hexagonal Ti3Al(10-10) grown on tetragonal NbGa3(101) | r2SCAN+rVV10 | separation work 3.87 J m⁻² | shortest distance across the interface 2.51 Å | contact potential difference Φ(Ti3Al) − Φ(NbGa3) -0.96 eV